Simulation summary

Q: What does SOGGA give for DyAsO4 in I41/amd, no. 141?
A: The electronic DOS in a window of about ±0.4 eV centered on the Fermi energy is 0.950 states/eV per atom, the spin polarization near the Fermi level is -100 % and the maximum local spin moment is 4.852 μB.

Task: estimate the HSE03 result for a Ta_Mo^{×} center (site 1 of 4) in TaMo15 in Pm-3m, no. 221 (32-atom cell).
Answer: electronic DOS in a window of about ±0.4 eV centered on the Fermi energy 0.444 states/eV per atom

Task: estimate the r2SCAN+rVV10 result for TaRhCoZn in F-43m, no. 216.
Answer: electronic DOS in a window of about ±0.4 eV centered on the Fermi energy 0.369 states/eV per atom, spin polarization near the Fermi level 82.25 % and maximum local spin moment 1.204 μB

Q: What does HSE06 give for BaRhCu2 in R3m, no. 160?
A: The electronic DOS in a window of about ±0.4 eV centered on the Fermi energy is 0.390 states/eV per atom.

Task: estimate the PBEsol result for Ni substituting for Pd (site 3 of 5) in MnPd14Au in P4/mmm (1 in 28).
Answer: electronic DOS in a window of about ±0.4 eV centered on the Fermi energy 1.421 states/eV per atom, spin polarization near the Fermi level -2.53 %, total spin magnetic moment of the cell 12.74 μB and maximum local spin moment 3.975 μB

Task: estimate the PBEsol result for Ta3Nb4C7 in R-3m.
Answer: electronic DOS in a window of about ±0.4 eV centered on the Fermi energy 0.335 states/eV per atom, Hill-averaged shear modulus GH 227.0 GPa, Young's modulus (Voigt–Reuss–Hill average) 554.2 GPa, single-crystal elastic constant C11 620.2 GPa, single-crystal elastic constant C12 163.2 GPa and single-crystal elastic constant C13 208.1 GPa

Q: What does MS-B86bl give for TiV2N in P4/nmm, no. 129?
A: The electronic DOS in a window of about ±0.4 eV centered on the Fermi energy is 0.786 states/eV per atom.

Q: What does PBEsol give for a neutral Mg vacancy (site 2 of 2) in Mg3Au12In in P4/mmm (32-atom cell)?
A: The electronic DOS in a window of about ±0.4 eV centered on the Fermi energy is 0.321 states/eV per atom.

Q: What does HSE06 give for a Ga_Ge center in Y2Rh3Ge in R-3m, no. 166 (1 in 4)?
A: The electronic DOS in a window of about ±0.4 eV centered on the Fermi energy is 0.401 states/eV per atom.

Q: What does vdW-DF-cx+SOC give for UWB4 in Cmmm, no. 65?
A: The electronic DOS in a window of about ±0.4 eV centered on the Fermi energy is 0.803 states/eV per atom, the maximum local spin moment is 0.114 μB and the maximum absolute m_orb over all atomic sites is 0.138 μB.

Task: estimate the WC result for a v_Ta^{×} center in TaVFe4 in F-43m, no. 216 (24-atom cell) (remark: doubtful).
Answer: electronic DOS in a window of about ±0.4 eV centered on the Fermi energy 1.192 states/eV per atom and spin polarization near the Fermi level -7.19 %

Task: estimate the HISS result for a neutral Cu vacancy (site 3 of 3) in TiCu7Al5 in C2 (26-atom cell).
Answer: electronic DOS in a window of about ±0.4 eV centered on the Fermi energy 0.262 states/eV per atom

Q: What does r2SCAN+rVV10 give for Mo2IrCo in P4/mmm, no. 123?
A: The electronic DOS in a window of about ±0.4 eV centered on the Fermi energy is 0.702 states/eV per atom.

Q: What does r2SCAN+rVV10 give for MgZrRh in Pnma, no. 62?
A: The electronic DOS in a window of about ±0.4 eV centered on the Fermi energy is 0.574 states/eV per atom.

Task: estimate the HSE06 result for a Ni_In^{×} center (11-fold site) in Sc3Ni2In4 in P-6, no. 174 (27-atom cell).
Answer: electronic DOS in a window of about ±0.4 eV centered on the Fermi energy 0.347 states/eV per atom

Task: estimate the r2SCAN result for a neutral Ge vacancy in Ge3Si in R-3 (64-atom cell).
Answer: electronic DOS in a window of about ±0.4 eV centered on the Fermi energy 0.145 states/eV per atom

Task: estimate the r2SCAN result for Fe4CoPtNi2 in Pmm2, no. 25.
Answer: electronic DOS in a window of about ±0.4 eV centered on the Fermi energy 0.705 states/eV per atom, spin polarization near the Fermi level -64.17 % and maximum local spin moment 3.159 μB

Q: What does HSE06 give for a Cu_Pd center (next to 8 Ag and 4 Pd) in Pd4Ag5 in C2/m, no. 12 (1 in 16)?
A: The electronic DOS in a window of about ±0.4 eV centered on the Fermi energy is 0.226 states/eV per atom.

Q: What does TM give for a V_Ta^{×} center in Sr3Ta2TiO9 in P-3m1, no. 164 (30-atom cell)?
A: The electronic DOS in a window of about ±0.4 eV centered on the Fermi energy is 0.420 states/eV per atom.

Task: estimate the r2SCAN result for Ta substituting for Ti in Ti6Ir7Al16 in Fm-3m (1 in 6).
Answer: electronic DOS in a window of about ±0.4 eV centered on the Fermi energy 0.421 states/eV per atom

Task: estimate the SG4 result for a Cd_Ga center (9-fold site) in CaCo2Ga3 in Cmcm, no. 63 (1 in 12).
Answer: electronic DOS in a window of about ±0.4 eV centered on the Fermi energy 0.737 states/eV per atom

Q: What does PBEsol give for Ge substituting for Al in LaZn2Al2 in I4/mmm (1 in 10)?
A: The electronic DOS in a window of about ±0.4 eV centered on the Fermi energy is 0.303 states/eV per atom.

Q: What does r2SCAN give for SnSi4C3Ge2 in P3m1, no. 156?
A: The electronic DOS in a window of about ±0.4 eV centered on the Fermi energy is 0.138 states/eV per atom.

Task: estimate the r2SCAN result for W substituting for Hf (18-fold site) in Hf2Ni12P7 in P-6 (1 in 4).
Answer: electronic DOS in a window of about ±0.4 eV centered on the Fermi energy 0.420 states/eV per atom

Task: estimate the HSE06+D3(BJ) result for a V_Hf^{×} center in HfTaSe in P4/nmm, no. 129 (24-atom cell).
Answer: electronic DOS in a window of about ±0.4 eV centered on the Fermi energy 0.430 states/eV per atom

Q: What does PBEsol give for an Al_In center (next to 4 S) in In6Se3S5 in R3m, no. 160 (1 in 12)?
A: The electronic DOS in a window of about ±0.4 eV centered on the Fermi energy is 0.236 states/eV per atom.

Q: What does LDA give for a N_i^{×} center in TiMoAl6 in P4/mmm, no. 123 (32-atom cell)?
A: The electronic DOS in a window of about ±0.4 eV centered on the Fermi energy is 0.391 states/eV per atom.

Task: estimate the r2SCAN result for a Sb_Te center (next to 2 Nb and 1 V) in a sheet of Nb3VTe8 (4.17% Sb) (remark: not the ground state; doubtful: the cells may differ in a second way, such as a distortion that only some of them made, so their differences needn't come from the stated change).
Answer: electronic DOS in a window of about ±0.4 eV centered on the Fermi energy 0.426 states/eV per atom, spin polarization near the Fermi level 16.11 %, total spin magnetic moment of the cell 6.925 μB and maximum local spin moment 2.178 μB

Task: estimate the PBEsol result for a V_Sb^{×} center in filled skutterudite Co4SnSb12 (34-atom cell).
Answer: electronic DOS in a window of about ±0.4 eV centered on the Fermi energy 0.253 states/eV per atom

Task: estimate the r2SCAN result for a V_Ga^{×} center in CuGa4AlO8 in F-43m, no. 216 (28-atom cell) (remark: doubtful: a missing or small moment may come from starting with too little spin, or none).
Answer: electronic DOS in a window of about ±0.4 eV centered on the Fermi energy 0.413 states/eV per atom

Q: What does LDA give for HfPd14Ag in P4/mmm?
A: The electronic DOS in a window of about ±0.4 eV centered on the Fermi energy is 1.172 states/eV per atom.

Task: estimate the r2SCAN+SOC result for a Si_Al center in Co3PtAl4 in P4/mmm, no. 123 (1 in 16).
Answer: electronic DOS in a window of about ±0.4 eV centered on the Fermi energy 0.451 states/eV per atom